First-principles data

Crystal & Space group & Case & Method & Remark & Result \\
\hline
Hf$_{3}$NbMn$_{8}$ & P3m1, #156 & Mo replacing Hf (Mo$_\text{Hf}$) (next to 1 Hf, 12 Mn and 3 Nb), 1 out of 9 & PBEsol & doubtful & M$_{tot}$ per cell 3.804 Bohr magnetons \\
CsCl-type CoGa & - & Ca replacing Ga (Ca$_\text{Ga}$), Ca doping level: 25% & optB88-vdW & - & electronic density of states near the Fermi level (within about 0.4 eV) 0.599 states/eV per atom \\
ZrIn$_{2}$Ga(100) surface & I4/mmm, #139 & 4.1 Å thick film & r2SCAN+SOC & - & electron work function 3.94 eV \\
MgCo & Fd-3m, #227 & neutral vacant Mg site (Va$_\text{Mg}$), Co-rich limit, 24-atom supercell & TM & doubtful: it includes the strain energy of another functional's geometry & defect formation enthalpy ΔH$_{f}$ 2.20 eV \\
HfTi$_{2}$N$_{3}$ & P4/nmm, #129 & C replacing N (C$_\text{N}$) (next to 6 Ti), 1 out of 24 & HSE06 & - & electronic density of states near the Fermi level (within about 0.4 eV) 0.300 states/eV per atom \\
BaAg$_{2}$SiS$_{2}$Te$_{2}$ & C2, #5 & - & HSE06 & - & calculated direct band gap 1.716 eV \\
InPbClI$_{2}$ & Cmcm, #63 & - & HSE06 & - & calculated energy gap 2.76 eV \\
TaCoAl$_{5}$ & P4/mmm, #123 & Ru replacing Co (Ru$_\text{Co}$), 1 out of 4 & r2SCAN+rVV10 & - & energy of substitution -0.52 eV \\
Sc$_{4}$AgZn(110) surface & P4/mmm, #123 & 4.6 Å thick film & r2SCAN+rVV10 & - & electronic density of states near the Fermi level (within about 0.2 eV) 1.050 states/eV per atom \\
CrTaC$_{2}$(110) surface & P4/mmm, #123 & 10.8 Å thick film & PBEsol & doubtful & electron work function 4.10 eV \\
WB4 & P63/mmc & (10-10) surface, 10.2 Å film & PBEsol & - & surface energy γ 3.13 J/m^2 \\
Ru$_{2}$Ir$_{2}$Co(11-20) surface & R3m, #160 & 5.3 Å thick film & PBEsol & - & net spin moment 0.31 μ_B/atom \\
coloradoite (HgTe) & - & Co replacing Hg (Co$_\text{Hg}$), 1 out of 16 & MS-PBEl & - & M$_{tot}$ per cell 2.926 Bohr magnetons; largest single-site spin moment (m$_{max}$) 2.284 Bohr magnetons \\
YLuO$_{3}$(0001) surface & R-3, #148 & 9.9 Å thick film & HSE06 & - & E$_{vac}$ − E$_{VBM}$ 4.43 eV \\
TaNb2Si6 & C222 & (001) surface, 13.1 Å film & MS-B86bl & - & calculated energy gap 0.00 eV \\
Pb$_{3}$SnSSe$_{3}$ & Pmm2, #25 & neutral vacant Pb site (Va$_\text{Pb}$) (site 1 of 3), simulation box of 32 atoms & r²SCAN & - & mean radial displacement of the defect's first coordination shell (positive outward) 0.107 Å; maximum host-atom displacement 0.347 Å \\
ErCoSi$_{2}$ & Cmcm, #63 & - & mBEEF & - & electronic density of states near the Fermi level (within about 0.2 eV) 0.893 states/eV per atom; spin polarization near E$_{F}$ -48.33 %; largest single-site spin moment (m$_{max}$) 2.602 Bohr magnetons \\
La$_{2}$Au$_{2}$Al & P4/mbm, #127 & neutral vacant Au site (Va$_\text{Au}$), simulation box of 30 atoms & HSE12s & - & electronic density of states near the Fermi level (within about 0.4 eV) 0.648 states/eV per atom \\
HgZnS2 & P-4m2 & Ga substituting for Hg, 1 in 8 & PBEsol & - & energy of substitution -0.31 eV \\
Y$_{3}$RhPd$_{2}$Ga$_{3}$ & P-62m, #189 & - & r²SCAN & - & calculated energy gap 0.00 eV \\
Hf4SnC2Se & P-6m2 & - & PBEsol & - & electronic density of states near the Fermi level (within about 0.4 eV) 0.288 states/eV per atom \\
La$_{2}$Pd$_{4}$GeAs$_{3}$ & P-4m2, #115 & - & rev-vdW-DF2 & - & electronic density of states near the Fermi level (within about 0.4 eV) 0.417 states/eV per atom \\
Al$_{8}$P$_{7}$As & Pm, #6 & neutral interstitial H (H$_\text{i}$), simulation box of 32 atoms & vdW-DF2 & - & calculated width of the largest electronic gap close to E$_{F}$ 0.976 eV; calculated occupied-unoccupied gap 0.000 eV \\
Ga$_{2}$SeS & - & I replacing Se (I$_\text{Se}$) in a sheet, 1 out of 8 & HSE06 & - & unit-cell parameter a 3.708 Å; unit cell dimension b 6.434 Å; separation of the outermost nuclei along the surface normal 5.040 Å; avg. dopant–NN distance (3 neighbors) 2.946 Å; relative variation of the area per atom 1.424 % \\